DFT results

Task: estimate the r2SCAN+rVV10 result for α-AlLiO₂ (R3̄m).
Answer: E_f -3.01 eV/atom
In experiments on AlLiO2 (phase not stated), the formation enthalpy is -1188.7 kJ/mol, or -3.0799 eV/atom (298 K).